First-principles data

SevenNet-l3i5 (machine-learned potential) gives MgIrP (space group P-6m2) (remark: without LO-TO splitting) an ω_max(Γ) of 249 cm⁻¹.

vdW-DF3-opt2 predicts that BaSrMgP2 (space group Cm) has a cell volume per atom of 28.3 Å³ per atom.

DFT (PBEsol) gives Os2B3 (space group P6_3/mmc) (remark: without LO-TO splitting) an ω_max(Γ) of 751 cm⁻¹.

Experiment gives unstrained KNbO3 (Amm2) an electronic permittivity of 4.5 (single crystal, at 1060 nm, square of refractive index at 1.06 um). DFT (PBEsol) gives rhombohedral perovskite potassium niobate (under uniaxial strain of +0.75% in the [1-100] direction) (remark: doubtful: the cells may differ in a second way, such as a distortion that only some of them made, so their differences needn't come from the stated change) a lowest zone-center optical phonon frequency (negative if imaginary) of 176.3 cm⁻¹ and a direction-averaged optical dielectric constant of 5.506.

DFT (PBEsol) predicts that PtCd5 (space group Cmmm) has a Debye characteristic temperature from elastic data of 187.5 K.

DFT (PBEsol) gives Ba2AlTaO6 (barium aluminum tantalate) (space group Fm-3m) (under uniaxial strain of +0.5% in the [001] direction) a ΔE vs. the undeformed cell of 0.150 meV/atom and a uniaxial stress (+ tensile, − compressive) of 0.956 GPa.

PET-OMat-S (machine-learned potential) gives Ta2Mo (space group P4/nmm) a cell volume per atom of 17.3 Å³ per atom.

HSEsol gives HfInSeS (space group R3m) a calculated band gap of 0.00 eV.

HSEsol gives MgLaCu2Al (space group I-4m2) a cell volume per atom of 19.6 Å³ per atom.

SCAN+rVV10 predicts that AlSbSiSe (space group P3m1) has an E_f of -0.31 eV/atom.

MACE-MPA-0 (machine-learned potential) gives TaCo5 (space group Cmmm) an E_f of -0.09 eV/atom.

M08-HX gives LaBN2 (space group R-3m) ((10-10) plane strained biaxially by -2.25%) a calculated Eg^dir of 6.601 eV.

DFT (PBEsol) predicts that Na2AgBr3 (space group Immm) (remark: doubtful) has a hole eff. mass (directional harmonic avg.) of 1.233 m₀.

PET-OMat-S+D3(BJ) (machine-learned potential) gives 1T-hafnium disulfide (space group P-3m1) a cell volume per atom of 21.5 Å³ per atom.

r2SCANh gives Al2PAs (space group P3m1) (+2.4% biaxial strain in the (0001) plane, other dimensions held) a calculated Eg^dir of 2.634 eV, a ΔE vs. the undeformed cell of 15.41 meV/atom and an average in-plane normal stress (+ tensile, − compressive) of 4.627 GPa.

r2SCAN meta-GGA predicts that MgScRuCu (space group F-43m) has a cell volume per atom of 15.7 Å³ per atom.

AM05 gives BaCa4Cd (space group P4/mmm) ((001) plane strained biaxially by +3%) (remark: doubtful) a ΔE vs. the undeformed cell of 3.914 meV/atom.

PET-OMAD-S (machine-learned potential) predicts that ordered Sn0.25Ge0.5Si0.25O2 (space group Cmmm) has a cell volume per atom of 9.7 Å³ per atom.

r2SCAN meta-GGA gives Ca4LaYSe6 (space group C2/m) an E_f of -2.24 eV/atom.

r2SCAN meta-GGA gives InGaBAs3 (space group Cm) a calculated band gap of 0.47 eV.

DFT (PBEsol) gives Ta2Ti3CN4 (space group P-6m2) a cell volume per atom of 10.1 Å³ per atom.

r2SCAN meta-GGA predicts that Sc2Co3Ga (space group R-3m) (P = 10 GPa) has a ΔV/V of -5.603 %.

DFT-LDA predicts that Cs2SeS2 (space group Cmc2_1) has an electron effective mass m* of 0.53 m₀.

Experiment gives Y2S3 (monoclinic, P21/m) a band gap of 2.58 eV. r2SCAN meta-GGA gives Y2S3 (yttrium sulfide) (space group C2/c) a calculated band gap of 2.19 eV.

N12 gives LiTlS (space group P3m1) a single-crystal elastic constant C13 of 6.55 GPa, a single-crystal elastic constant C33 of 11.90 GPa, a single-crystal elastic constant C44 of 3.68 GPa, a Voigt-Reuss-Hill Poisson ratio ν_VRH of 0.285, a longitudinal wave velocity of the polycrystalline aggregate of 2.037 km/s and an isotropic aggregate VS of 1.117 km/s.

r2SCAN+rVV10 gives CaZnAsF (space group P4/nmm) an electron effective mass m* of 0.24 m₀.

DFT-LDA predicts that Pd2GaSi (space group P4/mmm) (remark: doubtful: it includes the strain energy of another functional's geometry) has an E_f of -0.48 eV/atom.

HSE06 hybrid DFT gives BaLaAgS3 (space group Cmcm) an E_f of -1.88 eV/atom.

rev-vdW-DF2 gives HfZrTiS6 (space group Cm) a calculated band gap of 0.47 eV.

r2SCAN meta-GGA gives BeZnSe2 (space group I-42d) an E_f of -0.88 eV/atom.

DD-r2SCANH predicts that K2MoOF5 (space group I4mm) has a maximum local spin moment of 0.566 μB.

MS-B86bl gives Cd2CuZnO4 (space group P-42m) (remark: doubtful: the cell and its end members may not have kept one structure) an energy relative to the composition-weighted average of Cd3ZnO4 and Cu3ZnO4 in their P-43m forms of 9.663 meV/atom.